Simulation summary

1. monoclinic ordered SrCd₂Al₀.₅In₀.₅Si in C2, monoclinic, pressurized to 1 GPa: OFR2 electronic DOS in a window of about ±0.2 eV centered on the Fermi energy 0.222 states/eV per atom